Computed values

We ran DD-PBE0 on HSE06 geometries on a Hf–Ge defect pair (Hf_Zr–Ge_Zr) in monoclinic ZrO2 (P2_1/c) (charge +1, spin 1/2, about C1 symmetry, nucleus: Zr with 7 O at 2.03 to 2.22 Å, 2.22 Å from the atom with the most spin) (remark: the isotropic part lacks core polarization) and found that its axial ⁹¹Zr hyperfine coupling b (A∥ = a + 2b) is -0.53 MHz.
When an O vacancy with added S near the interface of amorphous SiO2 on amorphous InGaZnO4 (0.7 Å into the amorphous InGaZnO4 from interface 2) is calculated with HSE06 hybrid DFT (remark: one site in one model; the glass itself may hold the carrier; this method missed its lab check), the transition level above valence band of amorphous InGaZnO4 (+2/0) is 1.89 eV.
When the etch step *Al + *OH + HCl(g) + H2O(g) → *Al-Cl + H2O(g) + H2O(g) (HCl turning OH into H2O, with H2O as the proton's relay) on hydroxylated α-Al2O3(0001), with 5.1 terminal OH and 5.1 bridging OH per nm² (1.37 nm² cell) is calculated with HSE06-D3(BJ)//r2SCAN+rVV10 (remark: not checked against measurements; a higher saddle may lie on the way; the saddle covers only a later part of the step), the activation barrier (from the start of the path) is 0.28 eV, the transition-state energy (relative to the separated reactants) is -1.71 eV and the overall barrier (largest rise from any state to a later one, desorption included) is 1.66 eV.
When Y on Hf's site next to interstitial Cu in monoclinic HfO2 (P21/c) (charge +2, atom: Y with 7 O at 2.16 to 2.34 Å, part of the defect) is calculated with HSE06 ΔSCF on r2SCAN geometries (remark: such values missed their lab check, which had only other elements), the core-level Y 3d binding-energy shift (relative to Y on Hf's site at charge -1) is 0.93 eV.
When a vacancy–N defect pair (Va_As–N_As) in zinc blende GaAs (F-43m) (net magnetization 0 μB (q = +1), 1 μB (q = 0)) is calculated with DD-r2SCAN (remark: one charge is never the lowest (negative U)), the mass-weighted displacement ΔQ between the charge states (+1/0) is 4.77 amu^½ Å and the largest displacement of an atom between the charge states (+1/0) is 0.52 Å.
We ran DFT (PBEsol) on H diffusion along the coincidence interface of Ru(0001) with β-Si3N4(0001) (domain-matched at 25:3 surface unit cells, 30° twist, Si3N4 carrying strains of 2.6% and 2.6%) (remark: the same calculation in r2SCAN missed its lab check; an idealized interface) and found that its energy of the substitutional H above the most stable state of H there is 1.37 eV and its energy of the interstitial H above the most stable state of H there is 0.00 eV.
We ran LAK on r2SCAN geometries on an O atom (neighbours Ga at 1.81 Å (which has 4 O), Ga at 1.88 Å (5 O), In at 2.10 Å (6 O); 3.45 Å from the defect) at an O vacancy holding one H (charge +1; as H on metal; the missing O was bonded to 3 In and 1 Ga; nearest metals In at 2.1 Å, In at 2.3 Å, In at 2.3 Å, Ga at 2.4 Å and Ga at 3.7 Å) in a-InGaZnO (In:Ga:Zn = 3:2:1) (remark: such values missed their lab check; a learned potential made the glass; the sign means little, as η is near 1) and found that its quadrupole coupling C_Q of ¹⁷O is 3.58 MHz and its field-gradient asymmetry η is 0.94.
When tetragonal (P42/nmc) Hf0.5Zr0.5O2 with Si on 3.12% of the cation sites and Ce on 3.12% of the cation sites (stress-free, one quasi-random Hf15Zr15SiCeO64 cell) is calculated with r2SCAN meta-GGA (remark: the same calculation in r2SCAN+rVV10 missed its lab check; the tetragonal cell is distorted, and is tetragonal only on average), the mean static permittivity (at fixed strain) is 39.8, the lowest principal static permittivity (at fixed strain) is 19.8, the middle principal static permittivity (at fixed strain) is 43.2 and the highest principal static permittivity (at fixed strain) is 56.5.